Computed values

Within HSE06 hybrid DFT, the Nb_Mg defect in MgO in #225 (μ_tot(q = +1) = 2 μB, μ_tot(q = 0) = 3 μB) is found to have a (0/+1) defect level above the top of the valence band of 4.66 eV and a (0/+1) defect level below the bottom of the conduction band of 1.88 eV.
The B_O defect in α-Al2O3 in #167 was studied in HSE06 hybrid DFT (remark: a charge may not be stable; the host's gap may be too narrow), where its (+2/+3) defect level above the top of the valence band equals 4.06 eV, its (+2/+3) defect level below the bottom of the conduction band equals 4.06 eV, its (+1/+2) defect level above the top of the valence band equals 4.28 eV and its (+1/+2) defect level below the bottom of the conduction band equals 3.84 eV.
Within DD-RSH-CAM, the P_La defect in C-type La2O3 (lattice site of multiplicity 8 and Wyckoff letter a, bonded to 6 O, bond lengths averaging 2.45 Å) (remark: r2SCAN misplaces the host's 4f levels; the host's gap may be too wide) is found to have a (0/+2) defect level above the top of the valence band of 4.44 eV and a (0/+2) defect level below the bottom of the conduction band of 1.77 eV.
As_Si-Si_i in c-Si (μ_tot(q = +1) = 0 μB, μ_tot(q = 0) = 1 μB) was studied in HSE06 hybrid DFT (remark: it has rearranged away from the named sites), where its (0/+1) defect level above the top of the valence band equals 0.39 eV and its (0/+1) defect level below the bottom of the conduction band equals 0.75 eV.
The Ag_Zn defect in wurtzite ZnO (ground-state structure at each charge state q) was studied in HSE06 hybrid DFT (remark: not checked against measurements), where its (-1/0) defect level above the top of the valence band equals 1.16 eV, its pressure derivative of the (0/-1) level position above the valence-band maximum equals 3 meV/GPa and its pressure coefficient of the energy separation from the (0/-1) level up to the CBM equals 13 meV/GPa. Measurements on ZnO (P63mc) find a defect level above the valence band of 200 meV (for Ag, acceptor, approximate).
Nb on Al's site in α-AlF3 in R-3c was studied in r2SCAN with HSE06 band edges (remark: less sure for a partly filled d or f shell; an unsure finite-size correction; the host's gap may be too narrow), where its (+1/+2) defect level above the top of the valence band equals 3.89 eV and its (+1/+2) defect level below the bottom of the conduction band equals 6.63 eV.
Within G0W0 from r2SCAN + r2SCAN relaxation energies, Pd on Al's site in rhombohedral LaAlO3 in R-3c (remark: less sure for a partly filled d or f shell; r2SCAN misplaces the host's 4f levels; the host's gap may be too narrow; not converged with the cell's size; not checked against measurements) is found to have a (0/+1) defect level above the top of the valence band of 2.79 eV.
Mg_Hf-Sc_Hf in o-HfO2 in #29 (ground-state structure at each charge state q) was studied in r2SCAN meta-GGA (remark: the pair may not be bound; its two charges lie on unlike sites or axes; not checked against measurements), where its (-3/-1) defect level above the top of the valence band equals 0.82 eV, its pressure derivative of the (-1/-3) level position above the valence-band maximum equals 6 meV/GPa and its pressure coefficient of the energy separation from the (-1/-3) level up to the CBM equals 5 meV/GPa.
Within r2SCAN meta-GGA, Al on Zr's site next to C on O's site in monoclinic ZrO2 in P21/c (in its lowest form at each charge) (remark: not checked against measurements) is found to have a (+1/+2) defect level above the top of the valence band of 2.54 eV, a pressure derivative of the (+2/+1) level position above the valence-band maximum of -7 meV/GPa and a pressure coefficient of the energy separation from the (+2/+1) level up to the CBM of 8 meV/GPa.
Within HISS, the Zr_Y defect in cubic Y2O3 (Y site surrounded by 6 O atoms averaging 2.28 Å away, m_tot(q = 0) = 1 μB, m_tot(q = -1) = 0 μB, q = 0 not in its ground-state configuration) (remark: this method missed its lab check) is found to have a (-1/0) defect level above the top of the valence band of 5.98 eV and a (-1/0) defect level below the bottom of the conduction band of 0.44 eV.
The Sc_Ta defect in ferroelectric SrBi2Ta2O9 was studied in r2SCAN with HSE06 band edges (remark: less sure for a partly filled d or f shell; the host's gap is unsure), where its (-2/0) defect level above the top of the valence band equals 0.92 eV and its (-2/0) defect level below the bottom of the conduction band equals 2.85 eV.
The Pt_Ga defect in CuAu-type In0.5Ga0.5As (alloy with ordered site occupancies, energetically preferred defect structure taken separately for each charge) was studied in r2SCAN meta-GGA (remark: the spin is unsure; not checked against measurements), where its (0/+1) defect level above the top of the valence band equals 0.05 eV, its pressure derivative of the (+1/0) level position above the valence-band maximum equals -7 meV/GPa and its pressure coefficient of the energy separation from the (+1/0) level up to the CBM equals 103 meV/GPa.
Bi on Al's site in YAl3N4 in Cm (an ordered alloy, on the 2a site with 4 N neighbours at a mean 1.96 Å) was studied in G0W0 from r2SCAN + r2SCAN relaxation energies (remark: spin-orbit coupling matters here, and is left out; the host's gap may be too narrow; not converged with the cell's size; not checked against measurements), where its (+1/+2) defect level above the top of the valence band equals 0.87 eV and its (0/+1) defect level above the top of the valence band equals 1.43 eV.
Within DD-r2SCAN, Ti_Ga-H_i in beta-Ga2O3 (Ga site surrounded by 6 O atoms averaging 2.00 Å away, m_tot(q = +2) = 0 μB, m_tot(q = +1) = 1 μB, q = +1 not in its ground-state configuration) (remark: the pair isn't bound at some charges) is found to have a (+1/+2) defect level above the top of the valence band of 3.65 eV and a (+1/+2) defect level below the bottom of the conduction band of 1.89 eV.
Within DD-r2SCAN, the Bi_Ga defect in zinc-blende GaAs (μ_tot(q = +1) = 1 μB, μ_tot(q = 0) = 0 μB) is found to have a (0/+1) defect level above the top of the valence band of 0.76 eV and a (0/+1) defect level below the bottom of the conduction band of 0.59 eV.
Within DD-r2SCAN, N_O-Ti_Hf in ordered Hf0.5Zr0.5O2 in #7 (alloy with ordered site occupancies, energetically preferred defect structure taken separately for each charge) (remark: its two charges lie on unlike sites or axes; not checked against measurements) is found to have a (-1/+1) defect level above the top of the valence band of 2.43 eV, a pressure derivative of the (+1/-1) level position above the valence-band maximum of 0 meV/GPa and a pressure coefficient of the energy separation from the (+1/-1) level up to the CBM of 13 meV/GPa.